First-principles data

Within r²SCAN, perovskite SrVO3 is found to have a net magnetic moment μ of 0.20 μ_B/atom.
VWNi2 (space group No. 2) was studied in r²SCAN (remark: the magnetic order is undecided), where its net magnetic moment μ equals 0.01 μ_B/atom.